Simulation summary

## GaAs/Al₀.₇₅Ga₀.₂₅As₀.₇₅P₀.₂₅ heterojunction on a (001) GaAs substrate
HSE06 + SOC results
barrier height for electrons going from the first layer to the second layer: 0.096 eV
barrier height for holes going from the first layer to the second layer: 0.519 eV
calculated energy gap of the first layer: 1.304 eV
calculated energy gap of the second layer: 1.919 eV